Simulation summary

crystal & space group & method & result \\
\hline
Bi$_2$GeZr$_5$ & Pbam, orthorhombic & DFT (r2SCAN) & nearest neighbours (Zr–Ge) 2.60 Å; nearest neighbours (Zr–Bi) 2.99 Å \\
Rh$_2$TcTi$_3$ & P4/mmm, tetragonal & DFT (r2SCAN) & nearest neighbours (Ti–Tc) 2.64 Å; nearest neighbours (Ti–Rh) 2.65 Å \\
TaMo2Si6 & C222 & DFT (r2SCAN) & nearest neighbours (Si–Si) 2.53 Å; nearest neighbours (Mo–Si) 2.55 Å; nearest neighbours (Ta–Si) 2.59 Å \\
CoCuHfZr & Amm2, orthorhombic & DFT (r2SCAN) & nearest neighbours (Co–Cu) 2.64 Å; nearest neighbours (Hf–Co) 2.69 Å; nearest neighbours (Zr–Cu) 2.71 Å \\
LaWN$_3$ (lanthanum tungsten nitride) & P4/mbm, tetragonal & DFT (r2SCAN) & nearest neighbours (W–N) 2.01 Å; nearest neighbours (La–N) 2.64 Å \\
Au$_2$RhZn$_3$ & P4/mmm, tetragonal & DFT (r2SCAN) & nearest neighbours (Rh–Zn) 2.58 Å; nearest neighbours (Au–Zn) 2.74 Å \\
C$_4$Ca$_4$NNi$_3$ & C2/m, monoclinic & DFT (r2SCAN) & nearest neighbours (C–C) 1.30 Å; nearest neighbours (Ni–C) 1.78 Å; nearest neighbours (Ni–N) 1.81 Å; nearest neighbours (Ca–N) 2.49 Å; nearest neighbours (Ca–C) 2.55 Å \\
Au$_2$In$_3$PtSc$_2$Y & Amm2, orthorhombic & DFT (r2SCAN) & nearest neighbours (Pt–In) 2.71 Å; nearest neighbours (Au–In) 2.77 Å; nearest neighbours (Sc–Au) 2.97 Å; nearest neighbours (Y–Au) 3.03 Å \\
Ga$_2$InZn$_2$ & I4/mmm, tetragonal & DFT (r2SCAN) & nearest neighbours (Zn–Zn) 2.45 Å; nearest neighbours (Zn–Ga) 2.63 Å; nearest neighbours (Zn–In) 3.05 Å \\
CaPt$_2$Zn$_2$ & I4/mmm, tetragonal & DFT (r2SCAN) & nearest neighbours (Pt–Zn) 2.46 Å; nearest neighbours (Ca–Zn) 3.11 Å \\
Pb5Bi2Te2Se6 & P-3m1 & r2SCAN+rVV10 & nearest neighbours (Bi–Te) 3.04 Å; nearest neighbours (Pb–Se) 3.06 Å \\
HfTe$_2$ (hafnium(IV) telluride) & P6$_3$mc, hexagonal & r2SCAN+rVV10 & nearest neighbours (Hf–Te) 2.88 Å \\
GaHfMgRh & F$\bar{4}$3m, cubic & DFT (r2SCAN) & nearest neighbours (Hf–Ga) 2.79 Å; nearest neighbours (Hf–Rh) 2.79 Å; nearest neighbours (Mg–Rh) 2.79 Å \\
IrLaNiY & Amm2, orthorhombic & DFT (r2SCAN) & nearest neighbours (Ni–Ir) 2.64 Å; nearest neighbours (Y–Ir) 2.92 Å; nearest neighbours (La–Ni) 2.96 Å \\
NiRh$_2$Te$_2$ & Ibam, orthorhombic & DFT (r2SCAN) & nearest neighbours (Ni–Te) 2.51 Å; nearest neighbours (Rh–Te) 2.57 Å \\
NaZnCrCl6 & P-31c & r2SCAN+U & nearest neighbours (Cr–Cl) 2.36 Å; nearest neighbours (Zn–Cl) 2.45 Å; nearest neighbours (Na–Cl) 2.82 Å \\
Li$_2$PbS$_4$Si & I$\bar{4}$2m, tetragonal & DFT (r2SCAN) & nearest neighbours (Si–S) 2.13 Å; nearest neighbours (Li–S) 2.46 Å; nearest neighbours (Pb–S) 3.08 Å \\
FrLi$_2$Te$_2$ & P4/nmm, tetragonal & r2SCAN+rVV10 & nearest neighbours (Li–Te) 2.85 Å; nearest neighbours (Fr–Li) 3.78 Å \\
ErCo3P2 & Pmmn & DFT (r2SCAN) & nearest neighbours (Co–P) 2.15 Å; nearest neighbours (Er–P) 2.77 Å \\
VPt9Zn2 & P4/mmm & DFT (r2SCAN) & nearest neighbours (Pt–Pt) 2.72 Å; nearest neighbours (Pt–Zn) 2.72 Å; nearest neighbours (V–Pt) 2.72 Å \\
Cs$_2$H$_3$Rb & P$\bar{3}$m1, trigonal & r2SCAN+rVV10 & nearest neighbours (Rb–H) 3.00 Å; nearest neighbours (Cs–H) 3.12 Å \\
KAgClF & P63mc & r2SCAN+rVV10 & nearest neighbours (Ag–F) 2.28 Å; nearest neighbours (K–F) 2.54 Å; nearest neighbours (Ag–Cl) 2.58 Å \\
B$_4$LaRh$_4$ & P4$_2$/n, tetragonal & DFT (r2SCAN) & nearest neighbours (B–B) 1.86 Å; nearest neighbours (Rh–B) 2.11 Å; nearest neighbours (La–B) 2.96 Å \\
CoFr$_2$MnS$_4$ & Fddd, orthorhombic & r2SCAN+rVV10 & nearest neighbours (Co–S) 2.20 Å; nearest neighbours (Mn–S) 2.23 Å; nearest neighbours (Fr–S) 3.57 Å \\
CoNbS$_2$ & P2$_1$/c, monoclinic & DFT (r2SCAN) & nearest neighbours (Co–S) 2.15 Å; nearest neighbours (Nb–S) 2.41 Å \\
Ag$_2$AlZn$_8$ & C2/m, monoclinic & DFT (r2SCAN) & nearest neighbours (Zn–Zn) 2.67 Å; nearest neighbours (Zn–Al) 2.68 Å; nearest neighbours (Ag–Zn) 2.72 Å \\
GdO$_7$SbY$_2$ & Cmcm, orthorhombic & DFT (r2SCAN) & nearest neighbours (Sb–O) 1.97 Å; nearest neighbours (Y–O) 2.19 Å; nearest neighbours (Gd–O) 2.33 Å \\
Ag$_3$CdF$_7$ & Cm, monoclinic & DFT (r2SCAN) & nearest neighbours (Ag–F) 2.10 Å; nearest neighbours (Cd–F) 2.20 Å \\
sodium plutonium fluoride (NaPu2F7) & R-3m, rhombohedral & DFT (r2SCAN) & nearest neighbours (Pu–F) 2.21 Å; nearest neighbours (Na–F) 2.49 Å \\
Au$_4$Pd$_3$Zn & C2/m, monoclinic & DFT (r2SCAN) & nearest neighbours (Au–Zn) 2.75 Å; nearest neighbours (Pd–Au) 2.78 Å \\
Zr4Zn & I4/m & DFT (r2SCAN) & nearest neighbours (Zr–Zr) 2.97 Å; nearest neighbours (Zr–Zn) 2.98 Å \\
NiPb$_3$Pr$_5$ & P6$_3$/mcm, hexagonal & DFT (r2SCAN) & nearest neighbours (Pr–Ni) 2.88 Å; nearest neighbours (Pr–Pb) 3.31 Å \\